Computed values

formula	space group	functional	remark	ε(0)
HgMg$_3$S$_2$Se$_2$	R3m, No. 160	PBEsol	doubtful	10